Simulation summary

PBE+D3(BJ) run on Li1 Mg2 (P-3m1), uniaxial [11-20] strain of +1.5% finished: electronic DOS in a window of about ±0.2 eV centered on the Fermi energy = 0.421 states/eV per atom
LDA run on ordered In0.75Ga0.25P (Pm) finished: average volume per atom = 23.5 A^3/atom
GGA-PBEsol run on Ge1 O12 Si4 Sn1 (C2), P = 8 GPa finished: lattice constant a = 8.203 Å, b-axis lattice constant = 4.593 Å, cell parameter along the c axis = 10.87 Å, theoretical density = 4.019 g/cm³, average nearest-neighbour interatomic distance = 1.643 Å, distance from silicon to the closest atom in its first coordination shell = 1.612 Å
r²SCAN run on Mo1 Si6 W2 (C2/m), (010) biaxial strain, ε = +1% (remark: without LO-TO splitting) finished: maximum zone-center phonon frequency (no LO-TO splitting) = 437 cm^-1
MACE-MPA-0 (machine-learned potential) run on Na4Ag4Se2TeS (I4mm), +1.6% uniaxial strain along [100], other dimensions held finished: strain energy per atom = 0.780 meV per atom, uniaxial stress (tension positive) = 0.659 GPa
BLYP run on Ge1 Pd5 Pt1 Si2 (Amm2) finished: average volume per atom = 16.2 A^3/atom
B3LYP run on Pb1 S1 Se1 Zn1 (R3m) finished: calculated energy gap = 0.80 eV
AM05 run on La1 Lu1 O3 (P3m1), uniaxial [0001] strain of +1.6% finished: average volume per atom = 14.3 A^3/atom
PET-OMat-S+D3(BJ) (machine-learned potential) run on ordered RuGe0.75Si0.25 (R3), (0001) biaxial strain, ε = -2% finished: average volume per atom = 13.4 A^3/atom
rev-vdW-DF2 run on Pb2 S3 Sn2 Te1, freestanding sheet finished: calculated energy gap = 0.29 eV
PBE+U run on As1 Co2 O7 V1 (Cm) finished: maximum spin magnetic moment on a single atom = 2.730 Bohr magnetons
PBEsol+SOC run on ordered Sn0.25Ge0.75 (P-4m2) finished: electronic DOS in a window of about ±0.2 eV centered on the Fermi energy = 0.058 states/eV per atom
PET-OMat-S (machine-learned potential) run on Ni2InSb (Immm), at 8 GPa (remark: without LO-TO splitting) finished: maximum zone-center phonon frequency (no LO-TO splitting) = 165 cm^-1
SCAN run on PtNiGeSi (Pm), -2.4% biaxial strain in the (001) plane finished: calculated energy gap = 0.00 eV
r²SCAN run on demicheleite-(Cl) (BiSCl) finished: CBM effective mass = 0.67 m0
GGA-PBEsol run on Be2YNbSi2 (P-3m1), -1% biaxial strain in the (0001) plane finished: calculated energy gap = 0.00 eV
GGA-PBEsol run on ordered KCl0.5Br0.5 (R-3m), (0001) biaxial strain, ε = +1.5% (remark: without LO-TO splitting) finished: maximum zone-center phonon frequency (no LO-TO splitting) = 145 cm^-1
GGA-PBEsol run on Ag1 Au1 (Pmmn), with the lattice vectors of AuCu finished: average nearest-neighbour interatomic distance = 2.673 Å, average distance from the Ag site to its 12 nearest neighbors = 2.726 Å
LDA run on Ge2 I3 Sb1 Se2 (Cmcm), with the lattice vectors of Ge2SbS2I3 finished: calculated minimum direct band gap = 0.713 eV
GGA-PBE run on tetragonal ZrO2 finished: softest optical mode frequency at q = 0 (negative if unstable) = 73.71 cm^-1, mean electronic dielectric constant ε_∞ = 5.471, direction-averaged n(0) = 2.339, optical birefringence (extraordinary minus ordinary) = -0.160 [experiment: electronic permittivity 4.9 (tetragonal, orientation average); ZrO2 (baddeleyite, P21/c): size of the birefringence 0.07 (greatest minus least index); ZrO2 (tetragonal, P42/nmc): refractive index 2.05 (film, visible region, approximate)]
BLYP run on Au1 Pt1 Sn2 (P-3m1) finished: heat of formation = -0.32 eV/atom
PET-OMAD-S (machine-learned potential) run on WMoS4, sheet finished: softest optical mode frequency at q = 0 (negative if unstable) = 141.8 cm^-1
GGA-PBE run on F5 Mg1 Sb1 (P21/c), (010) biaxial strain, ε = +0.8% finished: longest Sb–neighbour distance in the first coordination sphere = 2.335 Å, lattice strain perpendicular to the (010) planes = -0.575 %
GGA-PBEsol run on Nb2 O10 P1 Ta1 (P-4) (remark: doubtful) finished: CBM effective mass = 1.62 m0
GGA-PBE run on Hg3 Mg2 S8 Zn3 (P3m1) finished: theoretical density = 4.898 g/cm³, average nearest-neighbour interatomic distance = 2.440 Å, lattice constant a = 4.032 Å, cell parameter along the c axis = 26.55 Å, average distance from the Mg site to its 4 nearest neighbors = 2.460 Å
GGA-PBEsol run on Mg1 Ni3 O4 (R-3m), +2.4% equibiaxial strain in (11-20), other strain components zero finished: maximum spin magnetic moment on a single atom = 1.282 Bohr magnetons, strain energy per atom = 13.51 meV per atom, mean in-plane stress (negative in compression) = 10.09 GPa
GGA-PBEsol run on Cr2 Fe1 N1 Ru1 (P4/mmm), P = 1.5 GPa finished: electronic DOS in a window of about ±0.2 eV centered on the Fermi energy = 1.183 states/eV per atom
LDA run on B2 N1 P1 (P3m1), uniaxial [1-100] strain of +0.5% finished: strain energy per atom = 0.312 meV per atom, uniaxial stress (tension positive) = 2.288 GPa
PET-OMat-S (machine-learned potential) run on PtNi3GeSi3 (Pm), -1.2% biaxial strain in the (010) plane finished: average volume per atom = 13.3 A^3/atom
GGA-PBE run on Ti3GeS4O (P-6m2) finished: theoretical density = 3.726 g/cm³, average nearest-neighbour interatomic distance = 2.287 Å, lattice constant a = 7.196 Å, cell parameter along the c axis = 3.582 Å, average distance from the Ti site to its 5 nearest neighbors = 2.491 Å
HSE03 run on In1 N3 Sc2 (P-3m1) finished: calculated energy gap = 1.94 eV
rVV10 run on Cd1 O1 (P4/nmm) finished: theoretical density = 7.268 g/cm³, average nearest-neighbour interatomic distance = 2.278 Å, lattice constant a = 4.250 Å, average distance from the Cd site to its 4 nearest neighbors = 2.278 Å [experiment: Cd1 O1 (Fm-3m): density 8.11 g/cm³ (crystalline)]